[r2SCAN+rVV10] La3Te5 (P6_3/mcm): theoretical E_gap = 0.0 eV
[HSE] BaCu5AuP2 (P4/mmm): theoretical E_gap = 0.0 eV
[HSE] C12H16O2 (P-1): theoretical E_gap = 4.9 eV
[r²SCAN] ZrNiPtZn (I-4m2): theoretical E_gap = 0.0 eV
[HSE] ordered Sr0.5Ca0.5CdF4 (I-4m2): theoretical E_gap = 6.5 eV
[r2SCAN+rVV10] C22H34MnN6O12 (P-1): theoretical E_gap = 1.1 eV
[r2SCAN+U] Fe10O11 (P-1): theoretical E_gap = 1.2 eV
[r²SCAN] LiMgPdSb (F-43m): theoretical E_gap = 0.0 eV
[HSE] K2MgO2 (Ibam): theoretical E_gap = 4.2 eV
[HSE] Ni5SiTe2 (I4/mmm): theoretical E_gap = 0.0 eV
[HSE] CeCuSe2 (P2_1/c): theoretical E_gap = 1.7 eV
[HSE] C13H11ClCuN3 (Cmc21): theoretical E_gap = 2.5 eV